DFT results

| Crystal | Symmetry | System | Method | Remark | Result |
|---|---|---|---|---|---|
| BaSrSb4O12 | P2/m | -1.5% biaxial strain in the (001) plane | DFT-PBE | doubtful | hole mass (harmonic mean over directions) 2.886 m_e |
| Nb2TiN3 | I4/mmm | - | DFT-PBE | - | computed band gap 0.00 eV |